Calculated properties

[GGA-PBEsol] Pt3Ni2 [#12]: magnetic moment = 0.43 μ_B/atom
[v2-sregTM] AgPtNiZn [I-4m2], on the lattice of MgPtNiZn: magnetic moment = 0.00 μ_B/atom
[GGA-PBEsol] CsRbNiO2 [#63]: magnetic moment = 0.40 μ_B/atom
[GGA-PBEsol] Ti3RhMn2 [#123]: magnetic moment = 0.05 μ_B/atom
[rVV10] V2HfWS8 [#25]: magnetic moment = 0.12 μ_B/atom
[r²SCAN] VCu3 [Pm-3m]: magnetic moment = 0.83 μ_B/atom
[r²SCAN+SOC] MnCoPtNi [Pmmm], -1.5% biaxial strain in the (001) plane: magnetic moment = 1.69 μ_B/atom
[r²SCAN] La6MnZnN2 [I4/mmm], -1.2% biaxial strain in the (110) plane: magnetic moment = 0.22 μ_B/atom
[r²SCAN] Dy2CN2O2 [#164]: magnetic moment = 1.43 μ_B/atom
[AM05+SOC] TiCrNiAl [#216], -2.4% uniaxial strain along [001]: magnetic moment = 0.41 μ_B/atom
[rVV10] Hf2V2CN3 [Pmm2]: magnetic moment = 0.08 μ_B/atom
[WC] Sc3FeO [#221], -1.5% biaxial strain in the (111) plane: magnetic moment = 0.25 μ_B/atom
[optB88-vdW] Y6CoO12 [#148]: magnetic moment = 0.16 μ_B/atom
[optPBE-vdW] NaRuO3 [#11]: magnetic moment = 0.20 μ_B/atom
[r²SCAN] NiGaO3 [#194], +1% biaxial strain in the (11-20) plane, other dimensions held: magnetic moment = 0.20 μ_B/atom
[r²SCAN] CrAu5 [#123] (remark: not the ground state): magnetic moment = 0.68 μ_B/atom
[r²SCAN+rVV10] Co3InN [Pm-3m]: magnetic moment = 0.66 μ_B/atom
[r²SCAN] MgNiO2 [#123]: magnetic moment = 0.50 μ_B/atom
[HSE06] Sr2Mn2OTe2F2 [I4/mmm], -1.5% uniaxial strain along [110], other dimensions held: magnetic moment = 0.00 μ_B/atom
[HSE06] Rh2FeGa [#123]: magnetic moment = 1.17 μ_B/atom
[GGA-PBEsol] V2Mo2SSe7 [P3m1]: magnetic moment = 0.14 μ_B/atom
[SCAN] Ni7Hg [#225]: magnetic moment = 0.56 μ_B/atom
[AM05] CoAu2CuSn2 [#71], +1.5% uniaxial strain along [100], other dimensions held (remark: not the ground state): magnetic moment = 0.15 μ_B/atom
[r²SCAN] CrPt2Ni [#123]: magnetic moment = 0.97 μ_B/atom
[PBEsol+SOC] Fe2Ni4MgHgN2 [#139]: magnetic moment = 0.41 μ_B/atom
[r²SCAN-L] Ti3RuCd2 [P4/mmm]: magnetic moment = 0.06 μ_B/atom
[optB86b-vdW+SOC] AlB2-type MnB2: magnetic moment = 0.00 μ_B/atom; vs experimental value: saturation moment per atom 0.0633 μB (AlB2 type)
[MS1] TiFeO3 [R3c]: magnetic moment = 0.00 μ_B/atom
[GGA-PBEsol] WFeCoSi [#216]: magnetic moment = 0.60 μ_B/atom
[optB88-vdW] PdCo8 [I4/mmm], +1% biaxial strain in the (001) plane: magnetic moment = 1.50 μ_B/atom
[r²SCAN] Hf2CrN3 [#71], +1.5% biaxial strain in the (001) plane: magnetic moment = 0.43 μ_B/atom
[TPSSh] SrRuTeO6 [#149]: magnetic moment = 0.22 μ_B/atom